With PBE0-D3(BJ), we obtain for gaseous [Be(OMe)2]2 a shortest Be-O distance (centre to ligand) of 1.446 Å, a longest Be-O distance (centre to ligand) of 1.576 Å, an intrinsic atomic orbital charge on the central Be of 1.63 e, a Bader charge on the central Be of 1.73 e and a distance between the two central atoms of 2.207 Å.